DFT results

NbSSe (P6₃mc), 2D sheet, layer count 2
functional: PBE+D3(BJ)
average nearest-neighbour interatomic distance: 2.508 Å
thickness d from the bottommost to the topmost atom: 9.411 Å
average interlayer spacing: 6.165 Å

AuGaS₂ (R3m), 2D sheet, 1L
functional: PBE+D3(BJ)
average nearest-neighbour interatomic distance: 2.368 Å
thickness d from the bottommost to the topmost atom: 3.306 Å
length of lattice vector a: 4.054 Å

IrCoSi4 (P4/mmm), (101) surface, 9.6 Å film
functional: DFT (PBE)
remark: doubtful: the cell's symmetry or starting geometry may have kept it from a lower structure
average nearest-neighbour interatomic distance: 2.329 Å
film thickness (nucleus to nucleus): 7.856 Å
minimum atomic pair distance r_min: 2.273 Å

YMnAl(100) (P4/nmm), 8.4 Å thick film
functional: DFT (PBEsol)
average nearest-neighbour interatomic distance: 2.550 Å
film thickness (nucleus to nucleus): 6.491 Å
minimum atomic pair distance r_min: 2.399 Å

CeRhAs(010) (Pnma), 4.3 Å thick film
functional: DFT (LDA)
average nearest-neighbour interatomic distance: 2.443 Å
film thickness (nucleus to nucleus): 2.647 Å
minimum atomic pair distance r_min: 2.395 Å

YSc₂InN₄(100) (I4/mmm), 9.3 Å thick film
functional: DFT (PBEsol)
average nearest-neighbour interatomic distance: 2.221 Å
film thickness (nucleus to nucleus): 7.186 Å
minimum atomic pair distance r_min: 2.145 Å

zinc-blende InN(110), 14.1 Å thick film
functional: DFT (PBEsol)
average nearest-neighbour interatomic distance: 2.126 Å
film thickness (nucleus to nucleus): 12.44 Å
minimum atomic pair distance r_min: 2.057 Å

Mg₂Sn, slab model of the (111) surface, approximately 12 Å thick, with Ca on the outermost Mg sites
functional: DFT (PBE)
average nearest-neighbour interatomic distance: 2.970 Å
thickness d from the bottommost to the topmost atom: 10.40 Å
minimum distance d_min from a substitution site to any atom in the rest of the slab: 3.043 Å

MgHf₂O₅(001) (Cmcm), 10.5 Å thick film
functional: DFT (PBE)
average nearest-neighbour interatomic distance: 1.967 Å
film thickness (nucleus to nucleus): 9.425 Å
minimum atomic pair distance r_min: 1.843 Å

Cd₂AsI (P3m1), 2D sheet, layer count 3
functional: PBE+D3(BJ)
average nearest-neighbour interatomic distance: 2.686 Å
thickness d from the bottommost to the topmost atom: 19.31 Å
average interlayer spacing: 7.581 Å

B1 AlN(110), 17.2 Å thick film
functional: DFT (PBEsol)
average nearest-neighbour interatomic distance: 1.984 Å
film thickness (nucleus to nucleus): 15.66 Å
minimum atomic pair distance r_min: 1.928 Å

TiGe₂O₆ (C2)
functional: DFT (PBEsol)
remark: doubtful
average nearest-neighbour interatomic distance: 1.769 Å
Ge–neighbour distance averaged over the 4 closest atoms: 1.769 Å

La₂YLuO₆(010) (Cm), 3.8 Å thick film
functional: DFT (PBE)
average nearest-neighbour interatomic distance: 2.174 Å
film thickness (nucleus to nucleus): 3.175 Å
minimum atomic pair distance r_min: 2.078 Å

In3PSb2 (Imm2), (010) surface, 6.7 Å film
functional: DFT (PBEsol)
average nearest-neighbour interatomic distance: 2.656 Å
film thickness (nucleus to nucleus): 5.029 Å
minimum atomic pair distance r_min: 2.567 Å

SrTe, (110) film, about 9 Å thick, with Pb for the outermost Sr
functional: DFT (PBEsol)
average nearest-neighbour interatomic distance: 3.124 Å
thickness d from the bottommost to the topmost atom: 7.125 Å
minimum distance d_min from a substitution site to any atom in the rest of the slab: 3.085 Å

wurtzite BP (P63mc), (11-20) surface, 4.8 Å film
functional: DFT (PBE)
average nearest-neighbour interatomic distance: 1.902 Å
film thickness (nucleus to nucleus): 3.427 Å
minimum atomic pair distance r_min: 1.879 Å

rock-salt TlBr(110) (Fm3̄m), 18.6 Å thick film
functional: DFT (PBEsol)
average nearest-neighbour interatomic distance: 3.160 Å
film thickness (nucleus to nucleus): 16.21 Å
minimum atomic pair distance r_min: 3.108 Å

BiSbSeS₂, 2D sheet
functional: DFT (PBE)
average nearest-neighbour interatomic distance: 2.774 Å
thickness d from the bottommost to the topmost atom: 6.918 Å
length of lattice vector a: 4.024 Å
lattice parameter b: 6.987 Å
S–neighbour distance averaged over the 3 closest atoms: 2.833 Å
Se–neighbour distance averaged over the 3 closest atoms: 2.838 Å

Cd2STe (P3m1), (11-20) surface, 8.7 Å film
functional: DFT (PBEsol)
average nearest-neighbour interatomic distance: 2.548 Å
film thickness (nucleus to nucleus): 7.502 Å
minimum atomic pair distance r_min: 2.447 Å

IrPd₂NiGe₂(100) (P4/nmm), 5.6 Å thick film
functional: DFT (PBEsol)
average nearest-neighbour interatomic distance: 2.410 Å
film thickness (nucleus to nucleus): 4.083 Å
minimum atomic pair distance r_min: 2.331 Å

HfTi₃(110) (P4/mmm), 8.5 Å thick film
functional: DFT (PBE)
average nearest-neighbour interatomic distance: 2.761 Å
film thickness (nucleus to nucleus): 6.662 Å
minimum atomic pair distance r_min: 2.704 Å

W(111) (Im3̄m), 10.0 Å thick film
functional: DFT (PBEsol)
average nearest-neighbour interatomic distance: 2.589 Å
film thickness (nucleus to nucleus): 8.556 Å
minimum atomic pair distance r_min: 2.475 Å

TaVO₅(010) (P2₁/m), 5.6 Å thick film
functional: DFT (PBEsol)
average nearest-neighbour interatomic distance: 1.776 Å
film thickness (nucleus to nucleus): 5.500 Å
minimum atomic pair distance r_min: 1.586 Å

NbP (I41md), (110) surface, 5.9 Å film
functional: DFT (PBEsol)
average nearest-neighbour interatomic distance: 2.451 Å
film thickness (nucleus to nucleus): 4.767 Å
minimum atomic pair distance r_min: 2.363 Å

rutile IrO₂(100), 6.7 Å thick film
functional: DFT (PBEsol)
average nearest-neighbour interatomic distance: 1.947 Å
film thickness (nucleus to nucleus): 6.487 Å
minimum atomic pair distance r_min: 1.944 Å

PtNiGeSi (P4mm), (110) surface, 7.1 Å film
functional: DFT (PBE)
average nearest-neighbour interatomic distance: 2.441 Å
film thickness (nucleus to nucleus): 4.886 Å
minimum atomic pair distance r_min: 2.381 Å

Sn₃C₂Ge(112̄0) (P3m1), 5.7 Å thick film
functional: DFT (PBE)
average nearest-neighbour interatomic distance: 2.107 Å
film thickness (nucleus to nucleus): 5.100 Å
minimum atomic pair distance r_min: 1.367 Å

Mg₂SnSiN₄(100) (I4̄), 9.5 Å thick film
functional: DFT (PBE)
average nearest-neighbour interatomic distance: 1.875 Å
film thickness (nucleus to nucleus): 8.737 Å
minimum atomic pair distance r_min: 1.726 Å

W₂MoSi₆(001) (C2/m), 17.9 Å thick film
functional: DFT (PBE)
average nearest-neighbour interatomic distance: 2.572 Å
film thickness (nucleus to nucleus): 17.03 Å
minimum atomic pair distance r_min: 2.457 Å

MgAu2Al (P63/mmc), (10-10) surface, 7.6 Å film
functional: DFT (PBE)
average nearest-neighbour interatomic distance: 2.649 Å
film thickness (nucleus to nucleus): 6.174 Å
minimum atomic pair distance r_min: 2.567 Å

GeZrO4 (P21/m), (010) surface, 3.7 Å film
functional: DFT (PBE)
average nearest-neighbour interatomic distance: 1.830 Å
film thickness (nucleus to nucleus): 2.474 Å
minimum atomic pair distance r_min: 1.788 Å

PtNiSi₂(100) (Pmn2₁), 3.5 Å thick film
functional: DFT (PBEsol)
average nearest-neighbour interatomic distance: 2.241 Å
film thickness (nucleus to nucleus): 1.802 Å
minimum atomic pair distance r_min: 2.196 Å